Computed values

We ran PBEsol on Mn2PF (space group R-3m, No. 166) (remark: not the ground state) and found that its cell volume per atom is 13.3 Å^3/atom.

When Pd4MnMgLi2 (space group R-3m, No. 166) (ε_biax = -3.6% in the (0001) plane) is calculated with PBEsol, the a-axis lattice constant is 4.125 Å, the length of lattice vector c is 21.61 Å, the theoretical density is 8.115 g/cm^3, the avg. NN distance r_NN is 2.540 Å, the shortest Mg–X distance (X in the first shell) is 2.571 Å and the d_max from Mg to its first coordination shell is 2.705 Å.

We ran PET-OMat-S (machine-learned potential) on AlTaC2 (space group P63mc) and found that its wavenumber of the lowest-lying optical phonon at the Brillouin zone centre (negative if imaginary) is 75.34 1/cm.

When AsSbSTe2 (space group R3m, No. 160) is calculated with PBE+D3(BJ), the a-axis lattice constant is 4.015 Å, the length of lattice vector c is 28.45 Å, the theoretical density is 6.071 g/cm^3, the avg. NN distance r_NN is 2.830 Å, the shortest Sb–X distance (X in the first shell) is 2.848 Å and the d_max from Sb to its first coordination shell is 2.954 Å.

When MgTe3 (space group P-421m) is calculated with PBE, the E_form is -0.25 eV atom⁻¹.

We ran LDA on GeHfO3 (space group Amm2, No. 38) (same cell size and shape as GeTiO3) and found that its computed min. direct gap is 2.892 eV.

When TaAlPb2O6 (space group P4/mmm, No. 123) (ε_biax = +1% in the (001) plane) is calculated with HSE06@PBE, the computed min. direct gap is 2.927 eV.

We ran PET-OMAD-S (machine-learned potential) on Ca4BiAs (space group I4mm) (at 0.5 GPa) and found that its cell volume per atom is 28.8 Å^3/atom.

When PtZrS4 (space group C2/m, No. 12) (ε_biax = -0.75% in the (100) plane) is calculated with HSE06@PBE, the computed min. direct gap is 1.486 eV.

We ran PBEsol on Co2Mn (space group P-3m1, No. 164) (under 2.5 GPa pressure) and found that its cell volume per atom is 9.9 Å^3/atom.

When AlGaIn2Se6 (space group P-6m2, No. 187) is calculated with PBE+D3, the E_form is -0.50 eV atom⁻¹.

We ran PBEsol on a 2D slab of HfS2 (strained +0.75% along both in-plane axes) and found that its CBM depth below vacuum is 5.17 eV.

When ordered GaSe0.75S0.25 (space group P3m1, No. 156) (under biaxial strain of +2% in the (0001) plane, other dimensions fixed) is calculated with PET-OMat-S+D3(BJ) (machine-learned potential), the energy difference ΔE with respect to the unstrained lattice is 6.928 meV per atom and the mean biaxial stress (tension positive) is 2.234 GPa.

When Ga2YN3 (space group P-3m1, No. 164) is calculated with PET-MAD-S 1.6 (machine-learned potential) (remark: without LO-TO splitting), the highest phonon wavenumber at q = 0 (without LO–TO splitting) is 664 1/cm.

When NiPd2MoGe2 (space group P-4m2, No. 115) (ε_biax = -2.4% in the (100) plane) is calculated with MACE-MPA-0 (machine-learned potential), the cell volume per atom is 14.8 Å^3/atom.

As measured, OsSi (P213) has a band gap of 0.34 eV (cubic). We ran r2SCAN on B20 OsSi and found that its computed min. direct gap is 0.670 eV.

When MoTaC2 (space group P4/mmm, No. 123) is calculated with PET-OMat-S (machine-learned potential), the E_form is -0.25 eV atom⁻¹.

When h-BN (space group P63/mmc) (+1.6% uniaxial strain along [11-20]) is calculated with non-SCC DFTB+LJ (tight binding), the electron band mass is 0.59 m_e.

We ran PBEsol on TiHfCN (space group P4/mmm, No. 123) and found that its theoretical density is 9.749 g/cm^3, its avg. NN distance r_NN is 2.198 Å, its a-axis lattice constant is 3.109 Å, its length of lattice vector c is 4.447 Å and its average distance from the Ti site to its 6 nearest neighbors is 2.207 Å.

When zinc-blende GaSb (space group F-43m) is calculated with LDA, the cell volume per atom is 28.2 Å^3/atom.

We ran LDA on B2 ZnY (remark: without LO-TO splitting) and found that its highest phonon wavenumber at q = 0 (without LO–TO splitting) is 152 1/cm.

We ran PBEsol on Zn2CdMgS4 (space group Pm, No. 6) and found that its hole effective mass (harmonic mean over directions) is 0.427 m_e, its Voigt–Reuss–Hill shear modulus is 23.81 GPa, its polycrystalline Young's modulus (Hill) is 63.88 GPa, its Poisson's ratio (Hill) is 0.342 and its v_L (polycrystal) is 5.074 km s⁻¹.

We ran CHGNet 0.3.0 (machine-learned potential) on Ti4H5 (space group P-42m, No. 111) (ε_biax = -3% in the (001) plane) and found that its energy difference ΔE with respect to the unstrained lattice is 3.027 meV per atom and its mean biaxial stress (tension positive) is -1.897 GPa.

When Ge5C3 (space group Pmm2, No. 25) is calculated with PET-MAD-S 1.6 (machine-learned potential), the bulk elastic modulus is 133 GPa.